Crystal & Symmetry & System & Functional & Remark & Magnetic moment [μB/atom] \\
\hline
HfTiI5Br & No. 38 & 2/2 SL & r2SCAN+D3(BJ) & doubtful: the k-mesh, or the interpolation on it, may be too coarse & 0.06 \\